First-principles data

an isolated pair of neutral Sb and Lu atoms, lowest electronic state found, relative to the separate atoms | scalar-relativistic ωB97M-V (remark: not checked against measurements) | pair potential V(r) at r = 0.4 Å 8019.3 eV | pair potential V(r) at r = 0.45 Å 5511.1 eV | pair potential V(r) at r = 0.5 Å 3898.9 eV | pair potential V(r) at r = 0.6 Å 2108.7 eV | pair potential V(r) at r = 0.7 Å 1206.1 eV | pair potential V(r) at r = 0.8 Å 709.7 eV
gas-phase reaction BH2(OMe) → BH(OMe) + H | ωB97M(2)//PBE0-D3(BJ) (remark: not checked against measurements) | bond-breaking enthalpy at 298 K 437.0 kJ mol⁻¹
amorphous InGaZnO4 with 6.9 OH per nm², reaction O-W(NtBu)2(NMe2)* + H2O → O-W(NtBu)2(OH)* + HNMe2 (co-reactant's ligand exchange; following O-H* + W(NtBu)2(NMe2)2 → O-W(NtBu)2(NMe2)* + HNMe2; the grafted W is bonded to one O and one OH of the surface), 1.16 nm² cell | rev-vdW-DF2//r²SCAN+rVV10 (remark: not checked against measurements; one patch of a glass that a learned potential made) | adsorption energy before reaction (negative if bound) -0.91 eV | E$_{rxn}$ (separated products vs. separated reactants) -0.40 eV | E(separated products, best site found) − E(separated reactants) -0.55 eV | reaction energy from separated reactants to adsorbed products, before desorption -0.41 eV | desorption energy E$_{des}$ (gaseous product) 0.01 eV
In$_2$O$_3$ with an amorphous structure, In atom (bonded to 6 O at 2.11 to 2.25 Å) (the lower in coupling of 2 such), defect-free quenched configuration #4 | r²SCAN with semicore states (remark: such values missed their lab check, which had only other elements; a learned potential made the glass) | quadrupole coupling constant C_Q of ¹¹⁵In 124 MHz
F on O's site in amorphous In-Zn oxide (In:Zn = 5:1), at an O site originally bonded to Zn at 2.07 Å, In at 2.16 Å, In at 2.19 Å, In at 2.33 Å, Fermi level at the conduction band minimum, against ½F2 and ½O2 | DD-PBE0 (remark: a learned potential made the glass; not checked against measurements; one site in one model; includes a lasting rearrangement of the glass) | formation energy at charge -1 0.64 eV
Al$_2$O$_3$ on In$_3$GaZn$_2$O$_8$ (both amorphous), In atom (bonded to 5 O at 2.06 to 2.38 Å; 3.8 Å from the defect's centre; 5.0 Å into the amorphous In3GaZn2O8 from the interface) at an O vacancy with added 2 H (charge +4; 2.0 Å into the amorphous In3GaZn2O8 from the interface) in a stack | HSE06 ΔSCF (remark: atoms' shifts narrowly missed their lab check; one small model of the interface; includes a wider rearrangement of the stack; the passivant doesn't stay bonded at the defect) | In 3d core-level shift relative to the same atom in the defect-free structure 1.47 eV
α-Al$_2$O$_3$ [R$\bar{3}$c, #167], S$_{O}$ center, total magnetic moment 1 μB for q = +5 and 0 μB for q = +4 | HISS (remark: it has rearranged away from the named sites; an unsure charge correction; such barriers missed their lab check, and real ones can be far lower) | classical barrier for hole capture at charge state +4 (configuration-coordinate diagram) 0.00 eV | E$_b$ (Marcus), hole capture, q = +4 0.00 eV
amorphous mixed oxide of indium, gallium and zinc in the atomic proportions 2:3:1, In atom (neighbours O at 2.07, 2.08, 2.11, 2.20, 2.27 and 2.35 Å; nearest metal In at 3.03 Å; 3.05 Å from the defect) at interstitial H (charge +1; as a hydroxyl; nearest metals In at 2.7 Å, In at 2.8 Å, In at 2.9 Å, In at 2.9 Å and In at 3.0 Å) | HSE06 ΔSCF on r²SCAN geometries (remark: not checked against measurements; a learned potential made the glass; without the cell's charged background, about 0.2 eV higher per unit of positive charge) | In 3d binding energy relative to the average for indium in the defect-free film 0.07 eV
amorphous In-Ga-Zn oxide (In:Ga:Zn = 5:1:3), Ga atom (bonded to 5 O; 3.75 Å from the defect) at interstitial H (charge -1; as a hydroxyl; nearest metals Zn at 2.4 Å, In at 2.6 Å, In at 2.7 Å, In at 2.7 Å and In at 2.8 Å) | DFT-r2SCAN (remark: such values missed their lab check; a learned potential made the glass; it may ionize in a larger cell; metals trap two of the electrons, and in HSE06 such forms are almost never as stable as charge +1) | ⁷¹Ga quadrupole coupling C_Q (eQV_zz/h) -25.4 MHz | electric field gradient asymmetry parameter 0.29
4H-SiC (space group P6₃mc) in which Te replaces 2.08% of the C atoms (1.0×10²¹ cm⁻³), periodic array of neutral dopants, site beside 4 Si (hexagonal), at the undoped r2SCAN lattice, site symmetry m, no spin-orbit coupling | DFT-r2SCAN (remark: not checked against measurements; another form is close in energy, and other methods may prefer it) | doping-induced shift of the lowest sublevel of the split valence band edge -0.398 eV | share of the valence-band-edge spectral weight in the lowest split level 12 % | dopant-induced energy shift of the second-lowest-lying state split from the valence-band edge 0.049 eV | spectral weight carried by the second-lowest component of the split valence band maximum 45 % | shift on doping of the third-lowest level into which the valence band edge splits 0.185 eV | spectral weight of the third-lowest level into which the valence band edge splits 33 %
amorphous mixed oxide of indium, gallium and zinc in the atomic proportions 4:2:3, O atom (bonded to 1 In, 1 Ga and 2 Zn; 2.89 Å from the defect) at an O vacancy holding two H (charge +2; as one H on metal and a hydroxyl; the missing O was bonded to 4 In; nearest metals In at 2.1 Å, In at 2.3 Å, In at 2.6 Å, In at 2.6 Å and In at 3.3 Å) | DFT-r2SCAN (remark: not checked against measurements; a learned potential made the glass; without the cell's charged background, about 0.2 eV higher per unit of positive charge; with the core hole its sign may differ) | O 1s binding energy shift without final-state effects, relative to the O average in the defect-free film -0.02 eV | initial-state contribution to the O 1s binding energy shift, referenced to the same atom with no defect present 0.14 eV
gas-phase reaction HfCpCl3 + Si(OH)2(OSiH3)2 → Hf(OSi(OH)(OSiH3)2)CpCl2 + HCl, second reactant: a molecular model of a geminal silanol; surface modeled: silica | PBE0-D3(BJ)//ωB97X-D3(BJ) (remark: not checked against measurements) | enthalpy of reaction at 298 K -5.6 kJ mol⁻¹
breakup of surface-bound SiCl$_3$ into an adsorbed SiCl$_2$ fragment and one chlorine adatom on the scandium/silicon-terminated (010) face of ScSi (c the shortest axis, b the longest) | harmonic transition-state theory on r²SCAN+rVV10//rev-vdW-DF2 (remark: the same calculation in rev-vdW-DF2 missed its lab check on barriers; the program warned about an electronic state; the saddle has no imaginary mode on a rigid slab; the barrier may be too low, as DFT didn't follow the whole path) | log₁₀ of the forward rate constant k$_f$ (s⁻¹) at 200 °C 12.2 | log₁₀ of the forward rate constant k$_f$ (s⁻¹) at 300 °C 12.3 | log₁₀ of the forward rate constant k$_f$ (s⁻¹) at 400 °C 12.3 | log10(k$_{rev}$/s⁻¹) at 300 °C, per site at unit coverages 0.9
bare Mo(110) surface, inhibitor layer of butylphosphonic acid (bound by BuPO3H2 → PC4H10O3* + ½ H2), 1.54 nm² supercell | optB88-vdW//r²SCAN+rVV10 (remark: r2SCAN+rVV10 missed its lab check on layers' densities and losses) | ΔE per molecule added, θ = 3.9 → 4.6 nm⁻² -3.29 eV | ΔE per molecule added, θ = 4.6 → 5.2 nm⁻² -2.11 eV
α-cristobalite SiO$_2$(101) with OSiMe3 and OH coverages of 2.4 and 2.4 nm⁻², N atom (in a molecule with no bond to the surface; bonded to 2 H and C; accepting an H bond from O, donating 2 H bonds to O) of intact adsorbed aniline, surface concentration Γ = 0.61 nm⁻² | HSE06 ΔSCF on r²SCAN+rVV10 geometries (remark: its lab check passed, but had no case like this; one of several forms of this termination) | N 1s BE (vs. E$_{vac}$ of the adsorbate-free surface, one-point calibration to experiment) 403.94 eV
freestanding ($\bar{1}$01)-oriented monoclinic ZrO$_2$ (P21/c) thin film with a thickness of 8 cation layers, 4 H$_2$O adsorbed on each surface per 35 Å² cell | LDA on r²SCAN+rVV10 geometries (remark: the same calculation in r2SCAN+rVV10 missed its lab check) | surface energy σ (mean of both faces, relative to the crystal and free H2O at 0 K) -1.1 J/m² | average adsorption energy E$_{ads}$ per H$_2$O molecule, referenced to the clean slab (negative if favourable) -1.436 eV
β-Si$_3$N$_4$(0001) surface with 6.0 NH$_2$ and 6.0 NH groups per nm², etch step (*N)2(*NH)SiF + H2O(g) + H2O(g) → (*N)2SiF(OH)···*NH2 + H2O(g) (H2O adding across the Si-N back bond (to *NH), with a second H2O as the proton's relay), 1.50 nm² surface cell | ωB97M-V//r²SCAN+rVV10 with a CCSD(T) cluster correction (remark: r2SCAN+rVV10 missed its lab check on barriers; a lower path may exist) | activation barrier relative to the adsorbed state 1.86 eV | E$_{TS}$ − E$_{separated}$ reactants 0.98 eV | reverse barrier from the adsorbed products 0.66 eV
gaseous TiCp(OMe)2, name: (cyclopentadienyl)dimethoxotitanium | r²SCAN-D4//ωB97X-D3(BJ) (remark: not checked against measurements) | IE_v 6.32 eV | AIE 6.21 eV
amorphous In-Ga-Zn oxide (In:Ga:Zn = 1:3:6), O atom (bonded to 4 Zn; 3.03 Å from the defect) at an O vacancy holding two H (charge +2; as one H on metal and a hydroxyl; the missing O was bonded to 1 Ga and 3 Zn; nearest metals Ga at 1.7 Å, Zn at 2.0 Å, Zn at 2.1 Å, Zn at 2.4 Å and Ga at 3.3 Å) | DFT-r2SCAN (remark: not checked against measurements; a learned potential made the glass; includes a lasting rearrangement of the glass; without the cell's charged background, about 0.2 eV higher per unit of positive charge; with the core hole its sign may differ) | O 1s binding energy shift without final-state effects, relative to the O average in the defect-free film 0.05 eV | initial-state contribution to the O 1s binding energy shift, referenced to the same atom with no defect present 0.26 eV
gas-phase dissociative ionization e⁻ + PtHMe3 → PtHMe2⁺ + CH3 + 2 e⁻ | r²SCAN-D4//ωB97X-D3(BJ) (remark: not checked against measurements) | thermochemical threshold E$_{th}$(0 K) 8.57 eV
gas-phase electron-impact dissociative ionization e + IrH(CO) → IrH⁺ + CO + 2e | CCSD(T)//ωB97X-D3(BJ) (remark: not checked against measurements; a large triples correction; includes a large, rough spin-orbit shift) | thermochemical threshold E$_{th}$(0 K) 11.19 eV
dissociative attachment of a free electron to TiF$_2$Cl$_2$ (gas phase, products TiF$_2$Cl⁻ and Cl) | r²SCAN-D4//ωB97X-D3(BJ) (remark: not checked against measurements; a ground state's spin is unsure) | thermochemical threshold E$_{th}$(0 K) 3.04 eV
sinoite (Si$_2$N$_2$O), Zn$_{Si}$ center, charge -1, spin 1/2, about C1 symmetry, nucleus: Zn with 1 O at 1.85 Å and 3 N at 1.91 to 2.03 Å, part of the defect, 2.03 Å from the atom with the most spin | DFT-HSE06 (remark: the isotropic part lacks core polarization) | isotropic hyperfine coupling constant of ⁶⁷Zn -15.3 MHz | ⁶⁷Zn anisotropic hyperfine constant b (A∥ = a + 2b) -3.06 MHz
zinc-blende AlAs [F$\bar{4}$3m, #216], P$_{Al}$ center, charge state q = 0 | DFT-HSE06 (remark: from a small supercell, whose images affect the defect strongly; the force constants are rough) | isotropic on-site force constant of P 7.9 eV/Å²